According to DFT-LDA, tetragonal TaIr2Cu [No. 139] has an atomic volume of 14.1 Å3/atom.